Formula	Space group	System	Method	Remark	Substitution energy E_sub [eV]
MgZn5Se4Te2	P31m	Sb substituting for Se (site 1 of 2), 1 in 12	PBEsol	-	2.59
MnFe₅PtPd	No. 38	point defect Au_Pd, 1 in every 4 substituted	r²SCAN+rVV10	doubtful: it includes the strain energy of another functional's geometry	0.48
MgZrCo₄	No. 216	point defect In_Mg, 1 in every 4 substituted	HSE06	doubtful: it includes the strain energy of another functional's geometry	-0.52
BeCu₂Br₄	No. 121	point defect Te_Br, 1 in every 20 substituted	r²SCAN+rVV10	doubtful: it includes the strain energy of another functional's geometry	1.96
Mo₃ReS₆Te₂	No. 1	point defect As_S (site 6 of 6), 1 in every 12 substituted	r²SCAN+D3(BJ)	-	0.79
Ta₂RuSi₂	No. 12	point defect Cu_Ru, 1 in every 6 substituted	MS-PBEl	doubtful: it includes the strain energy of another functional's geometry	2.40
Pd2Si	P31m	Al substituting for Pd (4-fold site), 1 in 18	rev-vdW-DF2	doubtful: it includes the strain energy of another functional's geometry	1.13
beta-Al₂TiO₅	-	point defect Ru_Ti, 1 in every 6 substituted	MACE-MPA-0 (machine-learned potential)	-	7.35
Hf3Zr4N7	R3	Cl substituting for N (site 2 of 3), 1 in 14	PBEsol	doubtful	4.15
MgSc2Co	P4/mmm	Hf substituting for Sc, 1 in 16	r²SCAN	-	0.31
Ni	-	point defect Sn_Ni, 1 in every 27 substituted	LDA	-	-0.30
Ba₅Sr₂Ca₅	No. 12	point defect La_Sr, 1 in every 6 substituted	AM05	doubtful: it includes the strain energy of another functional's geometry	0.37
RhSn₂	No. 140	point defect Ir_Rh, 1 in every 8 substituted	r²SCAN	-	0.50
ZrNbNO₃	No. 4	point defect In_Zr, 1 in every 4 substituted	r²SCAN	-	7.10
BaNiO3	P63mc	Be substituting for Ni, 1 in 6	HSE06	doubtful: it includes the strain energy of another functional's geometry	0.34
Rb₃KZn₂Ge₂	No. 6	point defect Ba_Rb (site 3 of 3), 1 in every 12 substituted	MS-PBEl	doubtful: it includes the strain energy of another functional's geometry	-0.25
W₂Ru₃Ir₃	No. 187	point defect Ta_W (site 1 of 2), 1 in every 6 substituted	rMS-RPBEl	doubtful: it includes the strain energy of another functional's geometry	-0.70
Ba₂SrPd₄Bi₃	No. 21	point defect Pb_Bi (5-fold site), 1 in every 9 substituted	PET-OMAD-S (machine-learned potential)	-	0.39
Ba6Mg7	R-3m	In substituting for Mg (3-fold site), 1 in 14	r²SCAN	-	-0.89
NaCl-type InSe	-	point defect Ca_In, 1 in every 16 substituted	OFR2	doubtful: it includes the strain energy of another functional's geometry	-2.83
wurtzite-stannite Cu₂ZnSiSe₄	-	point defect Sb_Cu, 1 in every 8 substituted	LDA	doubtful: it includes the strain energy of another functional's geometry	2.65
IrGe4	P3121	As substituting for Ge (site 2 of 3), 1 in 24	LDA	doubtful: it includes the strain energy of another functional's geometry	-0.10
Hf₂SnGeO₈	No. 6	point defect Cl_O (site 5 of 8), 1 in every 16 substituted	SevenNet-l3i5 (machine-learned potential)	-	3.80
beta-Y₂Si₂O₇	No. 12	point defect Sr_Y, 1 in every 6 substituted	LDA	doubtful: it includes the strain energy of another functional's geometry	4.36
Hf₄MoC₃N₂	No. 166	point defect O_N, 1 in every 6 substituted	r²SCAN	-	-1.53
cubic pyrochlore Ca₂Nb₂O₇	-	point defect Mo_Nb, 1 in every 8 substituted	HSE06	doubtful: it includes the strain energy of another functional's geometry	3.45
TiMo₃Si₂C₆	No. 156	point defect Nb_Ti, 1 in every 4 substituted	r²SCAN	-	0.91
Ca₂GaAl	No. 63	point defect Pb_Ga, 1 in every 8 substituted	r²SCAN	-	0.01
Ag₂CdSnS₂Se₂	No. 42	point defect O_S, 1 in every 8 substituted	LDA	doubtful: it includes the strain energy of another functional's geometry	-0.77
ScRhNiSi3	C2/m	Ga substituting for Si (3-fold site), 1 in 24	r²SCAN+rVV10	-	0.20
Cu₃Mo₂O₉	No. 2	point defect Br_O (site 3 of 9), 1 in every 18 substituted	HSE06	doubtful: it includes the strain energy of another functional's geometry	3.00
HfTi₂GeO₈	No. 25	point defect Si_Ge, 1 in every 4 substituted	r²SCAN	-	-2.69